{"formula": "Ca2Au5Ge2", "sg": "P4/mmm", "xc": "DFT (r2SCAN)", "average QTAIM charge of Ca [e]": 1.46, "average QTAIM charge of Au [e]": -0.62, "average QTAIM charge of Ge [e]": 0.09}